At the HSE06 level, BrCa$_4$Cl$_3$S$_4$Tl$_4$ (R3m) (remark: doubtful: it includes the strain energy of another functional's geometry) shows a mixing enthalpy with respect to R3m CaTlSCl and R3m CaTlSBr of 0.142 meV/atom.